Simulation summary

compound	symmetry	case	theory	remark	result
Ge2CO2	#119	biaxial ε∥ = -2.4%, (001) plane	PET-MAD-S 1.6+D3(BJ) (machine-learned potential)	-	E_strain 12.91 meV per atom; average in-plane normal stress (+ tensile, − compressive) -7.497 GPa
In8As5Sb3	#6	biaxial ε∥ = +3%, (100) plane	DFT (PBE)	-	longest In–neighbour distance in the first coordination sphere 2.901 angstrom; (100) out-of-plane strain -1.853 %
mercury(II) iodide	-	2D form	DFT-LDA	-	VBM depth below vacuum 6.19 eV
Al4Sb3P	P-43m	-	DFT (PBEsol)	-	lowest Γ-point phonon frequency excluding acoustic modes (imaginary reported as negative) 65.26 cm^-1
TaNbC2	#174	-	DFT (PBEsol)	-	formation energy -0.15 eV atom⁻¹
In2SeS	-	2D form	HSE06 hybrid DFT	doubtful	conduction band minimum below the vacuum level 4.37 eV
CsRbHfF6	P3m1	+1% uniaxial strain along [11-20]	MACE-MPA-0 (machine-learned potential)	-	E_strain 0.145 meV per atom; axial stress under uniaxial loading (tensile positive) 0.227 GPa
Pb2MgMoO6	#225	-	revPBE+U	-	calculated min. direct gap 2.052 eV
Ca2ZrHfO6	P4/mmm	-	DFT (PBEsol)	doubtful	hole effective mass (harmonic mean over directions) 1.272 m0
WPI	-	2D form	DFT (PBEsol)	-	lowest Γ-point phonon frequency excluding acoustic modes (imaginary reported as negative) 93.96 cm^-1
Cu6SnSb	Pmm2	-1.5% uniaxial strain along [001]	r2SCAN meta-GGA	-	D(E) averaged from about 0.2 eV below to about 0.2 eV above EF 0.212 states/eV per atom
Nb2S3Te	-	2D form	DFT (PBE)	doubtful	work function φ 5.15 eV